| formula | symmetry | system | theory | specific surface energy [J m⁻²] |
|---|---|---|---|---|
| Cu₂HfBr₆ | C2/m | (010) surface | rev-vdW-DF2 | 0.12 |
| SiB₃CP₃ | P3m1 | (112̄0) surface | r2SCAN meta-GGA | 2.03 |
| TlScS2 | P3m1 | (10-12) surface | r2SCAN+rVV10 | 0.46 |
| hP16-tungsten triboride | P6₃/mmc | (101̄1) surface | r2SCAN meta-GGA | 3.01 |